- tetragonal sodium iron arsenide (P4/nmm, No. 129), neutral Na(As) defect, 24-atom host supercell, chemical potentials taken from the elemental phases: r2SCAN+rVV10 (remark: doubtful: it includes the strain energy of another functional's geometry) formation energy 2.15 eV
- Ga3AsSb2 (P3m1), neutral As vacancy, 24-atom cell, from the pure elements: PBE formation energy 2.41 eV